First-principles data

MgBeSn2P4 in I-4 by PBEsol => C13 52.79 GPa, C33 108.8 GPa, C44 46.06 GPa, ν (Hill average) 0.281, longitudinal sound velocity v_l (polycrystalline) 5.583 km/s, polycrystalline shear wave velocity 3.083 km/s
ZrHgTe2 in R-3m by PBEsol => C13 17.44 GPa, C33 34.03 GPa, C44 14.28 GPa, ν (Hill average) 0.251, longitudinal sound velocity v_l (polycrystalline) 2.517 km/s, polycrystalline shear wave velocity 1.451 km/s
Hf2GaC in R-3m by PBEsol => C13 76.54 GPa, C33 251.0 GPa, C44 94.73 GPa, ν (Hill average) 0.222, longitudinal sound velocity v_l (polycrystalline) 4.938 km/s, polycrystalline shear wave velocity 2.952 km/s
Ti2CAs in R3m by PBEsol => C13 131.3 GPa, C33 302.3 GPa, C44 133.6 GPa, direction-averaged ω_p 4.654 eV, in-plane Drude plasma frequency 4.412 eV, Drude plasma energy ħω_p along the c axis 5.106 eV
Mg2Cd2S3Se in P3m1 by PBEsol => C13 41.01 GPa, C33 84.33 GPa, C44 14.51 GPa, ν (Hill average) 0.366, longitudinal sound velocity v_l (polycrystalline) 4.528 km/s, polycrystalline shear wave velocity 2.081 km/s
BiTeF in P3m1 by PBEsol+D3(BJ) (remark: doubtful: it relaxed to a cell whose proportions differ from the given one's by over 8%) => C13 40.72 GPa, C33 45.43 GPa, C44 26.16 GPa, ν (Hill average) 0.318
SrLa2S2H4 in I4/mmm by SOGGA => C13 39.40 GPa, C33 87.53 GPa, C44 44.22 GPa, ν (Hill average) 0.229, longitudinal sound velocity v_l (polycrystalline) 5.180 km/s, polycrystalline shear wave velocity 3.072 km/s
KNaLiVS4 in I-4 by PBEsol => C13 17.64 GPa, C33 27.45 GPa, C44 8.82 GPa, ν (Hill average) 0.345, longitudinal sound velocity v_l (polycrystalline) 4.125 km/s, polycrystalline shear wave velocity 2.006 km/s
Pd2CuIn in P4/mmm by r2SCAN => C13 133.5 GPa, C33 199.4 GPa, C44 78.68 GPa, ν (Hill average) 0.335, longitudinal sound velocity v_l (polycrystalline) 4.658 km/s, polycrystalline shear wave velocity 2.322 km/s
AsSBr in P63mc by rev-vdW-DF2 => C13 10.14 GPa, C33 30.24 GPa, C44 8.11 GPa, ν (Hill average) 0.277
Zn4SSe2Te in R3m by PBEsol => C13 36.96 GPa, C33 116.6 GPa, C44 24.23 GPa, ν (Hill average) 0.303, longitudinal sound velocity v_l (polycrystalline) 4.367 km/s, polycrystalline shear wave velocity 2.321 km/s
HgZn4S5 in I-4m2 by PBEsol => C13 63.36 GPa, C33 101.0 GPa, C44 40.32 GPa, ν (Hill average) 0.327, longitudinal sound velocity v_l (polycrystalline) 4.733 km/s, polycrystalline shear wave velocity 2.402 km/s
Au3AgNi2 in P4/mmm by PBEsol => C13 168.9 GPa, C33 182.6 GPa, C44 76.19 GPa, maximum local spin moment 0.059 μB, ν (Hill average) 0.408, longitudinal sound velocity v_l (polycrystalline) 3.784 km/s
Ba2MgS3 in P-3m1 by PBEsol => C13 39.27 GPa, C33 88.99 GPa, C44 34.33 GPa, ν (Hill average) 0.313, longitudinal sound velocity v_l (polycrystalline) 4.475 km/s, polycrystalline shear wave velocity 2.336 km/s
SnSi5 in I-4m2 by BEEF-vdW => C13 49.14 GPa, C33 131.9 GPa, C44 62.69 GPa, ν (Hill average) 0.218, empirical Vickers hardness estimate 8.010 GPa, longitudinal sound velocity v_l (polycrystalline) 6.822 km/s
Sr2PdPt in R3m by WC => C13 14.21 GPa, C33 32.93 GPa, C44 3.29 GPa, ν (Hill average) 0.383, longitudinal sound velocity v_l (polycrystalline) 2.720 km/s, polycrystalline shear wave velocity 1.183 km/s
KTaN2 in I-42d by PBEsol => C13 40.72 GPa, C33 77.52 GPa, C44 26.96 GPa, ν (Hill average) 0.285, longitudinal sound velocity v_l (polycrystalline) 4.096 km/s, polycrystalline shear wave velocity 2.247 km/s
LiYTe2 in R3m by rVV10 => C13 16.09 GPa, C33 30.46 GPa, C44 1.89 GPa, ν (Hill average) 0.421, longitudinal sound velocity v_l (polycrystalline) 2.587 km/s, polycrystalline shear wave velocity 0.954 km/s
CsZnAs in P63/mmc by PBEsol => C13 8.98 GPa, C33 53.79 GPa, C44 14.58 GPa, ν (Hill average) 0.227, longitudinal sound velocity v_l (polycrystalline) 3.540 km/s, polycrystalline shear wave velocity 2.104 km/s
Ba2SrCa in P4mm by PBEsol => C13 9.61 GPa, C33 15.88 GPa, C44 12.11 GPa, direction-averaged ω_p 1.755 eV, in-plane Drude plasma frequency 1.692 eV, direction-averaged ρλ 44.54 10⁻¹⁶ Ω m²
LiSr2CuO4 in P4/mmm by HSE06 => C13 37.69 GPa, C33 189.7 GPa, C44 47.37 GPa, ν (Hill average) 0.273, longitudinal sound velocity v_l (polycrystalline) 5.922 km/s, polycrystalline shear wave velocity 3.308 km/s
Fr2RbH3 in I4/mmm by SG4 => C13 2.05 GPa, C33 24.61 GPa, C44 5.95 GPa, ν (Hill average) 0.178, longitudinal sound velocity v_l (polycrystalline) 2.020 km/s, polycrystalline shear wave velocity 1.264 km/s
CdInGaTe4 in I-4 by r2SCAN => C13 21.13 GPa, C33 41.67 GPa, C44 21.55 GPa, ν (Hill average) 0.258, longitudinal sound velocity v_l (polycrystalline) 2.984 km/s, polycrystalline shear wave velocity 1.705 km/s
MgSc2Ni in P4/mmm by PBEsol => C13 55.76 GPa, C33 59.86 GPa, C44 48.87 GPa, direction-averaged ω_p 4.146 eV, in-plane Drude plasma frequency 4.435 eV, Drude plasma energy ħω_p along the c axis 3.495 eV
Rb2Mg2PSb in P4mm by PBEsol => C13 13.71 GPa, C33 33.92 GPa, C44 11.51 GPa, ν (Hill average) 0.225, longitudinal sound velocity v_l (polycrystalline) 3.651 km/s, polycrystalline shear wave velocity 2.174 km/s
CsKAg2Te2 in P-3m1 by r2SCAN => C13 11.38 GPa, C33 26.83 GPa, C44 12.18 GPa, ν (Hill average) 0.254, longitudinal sound velocity v_l (polycrystalline) 2.988 km/s, polycrystalline shear wave velocity 1.716 km/s
TiReSSe3 in P3m1 by rVV10 => C13 12.32 GPa, C33 70.62 GPa, C44 10.61 GPa, maximum local spin moment 0.260 μB, ν (Hill average) 0.333
MnFe2Ru in I4/mmm by optPBE-vdW => C13 220.4 GPa, C33 396.7 GPa, C44 201.0 GPa, ν (Hill average) 0.283, longitudinal sound velocity v_l (polycrystalline) 6.945 km/s, polycrystalline shear wave velocity 3.818 km/s
MgCdHgS3 in P3m1 by PBEsol => C13 42.13 GPa, C33 91.52 GPa, C44 14.60 GPa, ν (Hill average) 0.370, longitudinal sound velocity v_l (polycrystalline) 4.077 km/s, polycrystalline shear wave velocity 1.849 km/s
CdZn5S4Se2 in P3m1 by PBEsol => C13 43.57 GPa, C33 130.8 GPa, C44 23.66 GPa, ν (Hill average) 0.322, longitudinal sound velocity v_l (polycrystalline) 4.755 km/s, polycrystalline shear wave velocity 2.437 km/s
Ca3BeN2O in P4/mmm by PBEsol => C13 48.78 GPa, C33 225.3 GPa, C44 27.33 GPa, ν (Hill average) 0.283, longitudinal sound velocity v_l (polycrystalline) 7.496 km/s, polycrystalline shear wave velocity 4.123 km/s
VNiC in P-62m by PBEsol => C13 238.1 GPa, C33 425.1 GPa, C44 170.5 GPa, maximum local spin moment 0.097 μB, ν (Hill average) 0.304, longitudinal sound velocity v_l (polycrystalline) 8.144 km/s